DFT results

PET-OMat-S (machine-learned potential) predicts that MgZn3SeTe3 (P3m1) (at 3 GPa) has a volume of 27 Å³ per atom.
rigid-ion Morse (force field) gives the magnesium zinc tin oxide MgZnSnO4 (Imma) (+2% (001) biaxial strain) a volume of 12 Å³ per atom.
revTPSS gives the Ni-In-Bi compound Ni2InBi (Pmn2_1) (+4.5% (010) biaxial strain) a volume of 17 Å³ per atom.
Stillinger-Weber (force field) predicts that CdZnS2 (Cm) (+0.5% uniaxial strain along [001]) has a volume of 22 Å³ per atom.